Simulation summary

crystal & case & method & remark & adsorption energy (negative if bound) [eV] \\
\hline
N2H4 adsorbed on C6H6-precovered Mo(110) with 1.7 C6H6 per nm² & 1.75 nm² surface supercell & rev-vdW-DF2 & this method missed its lab check on clean surfaces & -1.38 \\